| formula | space group | theory | cell volume per atom [Å³ per atom] |
|---|---|---|---|
| MoNb2Ta2P5 | P-6m2 | GGA-PBEsol | 15.2 |